SrCaCu2Si2 [P-3m1] was studied in r²SCAN, where its mean Bader charge (Sr) equals 1.38 e, its mean Bader charge (Ca) equals 1.43 e, its mean Bader charge (Cu) equals -0.62 e and its mean Bader charge (Si) equals -0.78 e.

Within r²SCAN, yttrium copper gallium silicide (Y2Cu4GaSi3) [P-4m2] is found to have a mean Bader charge (Y) of 1.72 e, a mean Bader charge (Cu) of -0.53 e, a mean Bader charge (Ga) of 0.02 e and a mean Bader charge (Si) of -0.45 e.

gallium chromium sulfide (Ga2CrS4) [P-1] was studied in r²SCAN+rVV10, where its mean Bader charge (Ga) equals 1.27 e, its mean Bader charge (Cr) equals 1.28 e and its mean Bader charge (S) equals -0.96 e.

Within r²SCAN+rVV10, C10H8Cl2N2O3S2Sb2 [P-1] is found to have a mean Bader charge (Cl) of -0.68 e.

Within r²SCAN+U, Li6MnFe(CO3)2(PO4)2 [Pm] is found to have a mean Bader charge (Li) of 0.91 e, a mean Bader charge (Mn) of 1.57 e, a mean Bader charge (Fe) of 1.51 e, a mean Bader charge (C) of 2.35 e, a mean Bader charge (P) of 3.87 e and a mean Bader charge (O) of -1.50 e.

intermetallic SrCa3Zn2 [P4mm] was studied in r²SCAN, where its mean Bader charge (Sr) equals 1.06 e, its mean Bader charge (Ca) equals 1.08 e and its mean Bader charge (Zn) equals -2.15 e.

sodium manganese oxide (Na2Mn2O3) [P43212] was studied in r²SCAN+U, where its mean Bader charge (Na) equals 0.86 e, its mean Bader charge (Mn) equals 1.36 e and its mean Bader charge (O) equals -1.47 e.

Within r²SCAN, intermetallic Ir6Zn5Sn [Immm] is found to have a mean Bader charge (Ir) of -0.71 e, a mean Bader charge (Zn) of 0.63 e and a mean Bader charge (Sn) of 1.11 e.

La2Pd3AgSb4 [P-4m2] was studied in r²SCAN, where its mean Bader charge (La) equals 1.61 e, its mean Bader charge (Pd) equals -0.73 e, its mean Bader charge (Ag) equals -0.25 e and its mean Bader charge (Sb) equals -0.20 e.

Within r²SCAN+U, SrMgV(PO4)2 [P-1] is found to have a mean Bader charge (Sr) of 1.71 e, a mean Bader charge (Mg) of 1.78 e, a mean Bader charge (V) of 1.55 e, a mean Bader charge (P) of 3.87 e and a mean Bader charge (O) of -1.60 e.

Within r²SCAN, LaBO3 [Cmcm] is found to have a mean Bader charge (La) of 2.22 e, a mean Bader charge (B) of 2.43 e and a mean Bader charge (O) of -1.55 e.

intermetallic Ti5NbBi2 [I4/mmm] was studied in r²SCAN, where its mean Bader charge (Ti) equals 0.64 e, its mean Bader charge (Nb) equals -0.71 e and its mean Bader charge (Bi) equals -1.24 e.

Within r²SCAN+rVV10, rubidium potassium sodium bromide (Rb3K4NaBr8) [R-3m] is found to have a mean Bader charge (Rb) of 0.83 e, a mean Bader charge (K) of 0.84 e, a mean Bader charge (Na) of 0.90 e and a mean Bader charge (Br) of -0.84 e.

Cu3Au2Zn6 [Imm2] was studied in r²SCAN, where its mean Bader charge (Cu) equals -0.04 e, its mean Bader charge (Au) equals -0.70 e and its mean Bader charge (Zn) equals 0.26 e.

Within r²SCAN, Ti2GeH [I4/mcm] is found to have a mean Bader charge (Ti) of 1.21 e, a mean Bader charge (Ge) of -1.60 e and a mean Bader charge (H) of -0.82 e.

CdSb6S8I4 [P-1] was studied in r²SCAN+rVV10, where its mean Bader charge (Cd) equals 1.02 e, its mean Bader charge (Sb) equals 1.22 e, its mean Bader charge (S) equals -0.83 e and its mean Bader charge (I) equals -0.43 e.

Within r²SCAN+rVV10, AcHBrCl [R3m] is found to have a mean Bader charge (Ac) of 2.13 e, a mean Bader charge (H) of -0.66 e, a mean Bader charge (Br) of -0.71 e and a mean Bader charge (Cl) of -0.76 e.

lanthanum tungsten nitride (La3WN5) [I4/mcm] was studied in r²SCAN, where its mean Bader charge (La) equals 1.91 e, its mean Bader charge (W) equals 2.28 e and its mean Bader charge (N) equals -1.60 e.

Within r²SCAN, SrAgZnSi2 [I-4m2] is found to have a mean Bader charge (Sr) of 1.38 e, a mean Bader charge (Ag) of -0.41 e, a mean Bader charge (Zn) of 0.14 e and a mean Bader charge (Si) of -0.55 e.

Within r²SCAN+rVV10, ZnSbO2Br [P21/m] is found to have a mean Bader charge (Zn) of 1.26 e, a mean Bader charge (Sb) of 1.94 e, a mean Bader charge (O) of -1.30 e and a mean Bader charge (Br) of -0.61 e.

Within r²SCAN, Mg2Pd2Bi [P4/mbm] is found to have a mean Bader charge (Mg) of 1.58 e, a mean Bader charge (Pd) of -1.44 e and a mean Bader charge (Bi) of -0.29 e.

Within r²SCAN, Gd2Zr2O5Se2 [I4/mmm] is found to have a mean Bader charge (Gd) of 2.01 e, a mean Bader charge (Zr) of 2.63 e, a mean Bader charge (O) of -1.36 e and a mean Bader charge (Se) of -1.23 e.

Within r²SCAN+rVV10, lanthanum palladium arsenide (La2PdAs) [Cmcm] is found to have a mean Bader charge (La) of 1.51 e, a mean Bader charge (Pd) of -1.31 e and a mean Bader charge (As) of -1.72 e.

Within r²SCAN+rVV10, C14H8Cl5O3PS [P-1] is found to have a mean Bader charge (C) of 0.14 e, a mean Bader charge (H) of 0.10 e, a mean Bader charge (P) of 3.36 e, a mean Bader charge (O) of -1.39 e, a mean Bader charge (S) of -1.01 e and a mean Bader charge (Cl) of -0.20 e.

strontium cadmium phosphide (SrCd2P2) [P-3m1] was studied in r²SCAN, where its mean Bader charge (Sr) equals 1.46 e, its mean Bader charge (Cd) equals 0.56 e and its mean Bader charge (P) equals -1.29 e.

intermetallic CaAg2Zn2 [I4/mmm] was studied in r²SCAN, where its mean Bader charge (Ca) equals 1.43 e, its mean Bader charge (Ag) equals -0.48 e and its mean Bader charge (Zn) equals -0.23 e.

Within r²SCAN+rVV10, barium calcium telluride (Ba5CaTe6) [C2/m] is found to have a mean Bader charge (Ba) of 1.41 e, a mean Bader charge (Ca) of 1.51 e and a mean Bader charge (Te) of -1.42 e.

intermetallic La4CuSn8 [Pmm2] was studied in r²SCAN, where its mean Bader charge (La) equals 1.42 e, its mean Bader charge (Cu) equals -0.44 e and its mean Bader charge (Sn) equals -0.65 e.

intermetallic La4AgIn12 [Im-3m] was studied in r²SCAN, where its mean Bader charge (La) equals 1.30 e, its mean Bader charge (Ag) equals -0.49 e and its mean Bader charge (In) equals -0.39 e.

Within r²SCAN, RbSb(SO4)F2 [Pna21] is found to have a mean Bader charge (Rb) of 0.93 e, a mean Bader charge (Sb) of 2.20 e, a mean Bader charge (S) of 4.05 e, a mean Bader charge (O) of -1.42 e and a mean Bader charge (F) of -0.76 e.

intermetallic Sc5NiGa2 [Pbam] was studied in r²SCAN, where its mean Bader charge (Sc) equals 1.36 e, its mean Bader charge (Ni) equals -2.52 e and its mean Bader charge (Ga) equals -2.15 e.

Within r²SCAN+rVV10, C8H8Br2N2OSTe [P-1] is found to have a mean Bader charge (C) of 0.09 e, a mean Bader charge (H) of 0.08 e, a mean Bader charge (O) of -1.34 e, a mean Bader charge (N) of -1.28 e, a mean Bader charge (Te) of 1.36 e and a mean Bader charge (S) of 1.29 e.